Computed values

SrPbBr4 in P4/nmm by rev-vdW-DF2 → volume 31.8 Å^3/atom
Nb2SSe3 in P-6m2, +0.5% biaxial strain in the (0001) plane by PBE+D3(BJ) (remark: doubtful) → average DOS within approximately ±0.4 eV of the Fermi level 0.714 states/eV per atom
YInAlN3 in P3m1 by optB88-vdW → Hill shear modulus 71.87 GPa, Young's modulus (Voigt–Reuss–Hill average) 189.6 GPa, elastic tensor component C11 287.7 GPa, elastic tensor component C12 147.6 GPa, elastic tensor component C13 84.64 GPa
zirconium orthosilicate in P-4m2 by GGA-PBE → density 4.819 g/cm³, average nearest-neighbor distance 1.880 angstrom, a-axis lattice constant 3.328 angstrom, lattice constant c 5.703 angstrom, mean bond length between the Si site and its 4 nearest neighbours 1.810 angstrom; vs experiment: ZrSiO4 (zircon, I41/amd): density = 4.7 g/cm³ (298 K)
Pb5Ge3O8 in Cm, -3% biaxial strain in the (010) plane, other dimensions held by rev-vdW-DF2 → average nearest-neighbor distance 2.110 angstrom, smallest first-neighbour distance of germanium 1.896 angstrom, maximum first-shell bond length around germanium 1.976 angstrom
Na4AlVO6 in F222 by HSE06 hybrid DFT → calculated direct band gap 2.917 eV
Fe3Co2 in Fmmm, (100) biaxial strain, ε = +1% by GGA-PBEsol → a-axis lattice constant 2.750 angstrom, b-axis lattice constant 3.987 angstrom, lattice constant c 19.97 angstrom, density 8.658 g/cm³, average nearest-neighbor distance 2.414 angstrom, smallest first-neighbour distance of iron 2.412 angstrom
ZrNbSiGe in Pmm2 by r2SCAN meta-GGA → average DOS within approximately ±0.2 eV of the Fermi level 0.458 states/eV per atom